In2GaAs2Sb (I-4m2), (1 0 0) surface, 10.7 Å thick layer
functional: PBEsol
E_vac − E_VBM: 4.56 eV

Cd2Zn3S4Se (I-4m2), (100) surface, 5.9 Å film
functional: N12
E_vac − E_VBM: 5.49 eV

NaZnAsO4 (I-4), (100) surface, 10.2 Å film
functional: LDA
E_vac − E_VBM: 6.92 eV

BeZn4S5 (R3m), (11-20) surface, 3.7 Å thick layer
functional: HISS
E_vac − E_VBM: 7.38 eV